DFT results

At the PBEsol on rescaled r2SCAN geometries level, N trapped at a vacancy of C in WC in P-6m2 (remark: not checked against measurements) shows a common logarithm of the vacancy content per matrix atom that puts half of the N in N–vacancy complexes at 100 °C of -103.7, a common logarithm of the vacancy content per matrix atom that puts half of the N in N–vacancy complexes at 400 °C of -57.6 and a common logarithm of the vacancy content per matrix atom that puts half of the N in N–vacancy complexes at 800 °C of -36.3.